Simulation summary

Task: estimate the DFT (r2SCAN) result for the (10-10) surface of Sr2CuZnO2Se2 in P3m1 (ending in CuO (out of CuZnO2) over SrSe).
Answer: workfunction 4.9 eV

Task: estimate the hybrid DFT (HSE06) result for N on Se's site in 1T-ZrSe2 in P-3m1.
Answer: transition level ε(0/-) measured from the VBM 0.00 eV and transition level ε(0/-) measured down from the CBM 0.96 eV